First-principles data

Compound, Symmetry, Case, Functional, Remark, Average DOS within approximately ±0.4 eV of the Fermi level [states/eV per atom]
1T-SiTe₂, -, "Al-for-Si substitution (AlSi), 11.1% Al substitution", DFT (LDA), doubtful, 0.424
SrPd₃Au₂, P6/mmm, "neutral missing Sr atom (VSr), 36-site supercell", r²SCAN+SOC, -, 0.625